First-principles data

monoclinic SrLa2RhO6 (P2_1/c, no. 14), (001) face, terminated by O over O and SrRh, from the bulk band edges
functional: r²SCAN
electron affinity: 3.34 eV